We ran LC-ωPBE on Cd2 Hf1 O6 Sn1 (space group R3) and found that its theoretical electronic band gap is 9.09 eV.